First-principles data

formula  space group  case  functional  remark  result  experiment
GdCuO2  P63/mmc  In substituting for Gd, 1 in 8  B1WC  -  calculated widest gap near the Fermi level 3.062 eV; calculated gap between filled and empty levels 3.062 eV; net spin moment of the cell 49 μB; largest spin moment on one atom 6.822 μB  -
Sn₂La₂O₇ pyrochlore  -  Rh(Sn) center, substitution level 1/8  vdW-DF-C09  doubtful  calculated widest gap near the Fermi level 1.669 eV  undoped Sn2La2O7 (cubic, Fd-3m): optical gap 3.93 eV (hydrothermal powder, 13 nm crystallites, from absorption edge, UV-vis diffuse reflectance)
tetragonal SnSi₄  I4̄m2  Ge(Si) center (site 5 of 5), substitution level 1/40  evGW0@r²SCAN  -  calculated widest gap near the Fermi level 0.594 eV; calculated gap between filled and empty levels 0.594 eV  -
monoclinic Cs₂TeO₂F₄  C2/m  N(O) center, substitution level 1/8  ωB97X  -  calculated widest gap near the Fermi level 8.268 eV; calculated gap between filled and empty levels 8.268 eV; net spin moment of the cell 1 μB; largest spin moment on one atom 0.627 μB  -